With HISS, we obtain for a V_O–H complex near the m-HfO2(001)/a-SiO2 interface (located in the monoclinic-phase HfO2, 0.8 Å off interface #2) (remark: one site in one model; the passivant doesn't stay bonded at the defect; includes a wider rearrangement of the stack; its depth differs with its charge; the same calculation in HSE06 missed its lab check) a defect level (+3/+1) measured from the valence band edge of monoclinic HfO2 of 3.60 eV.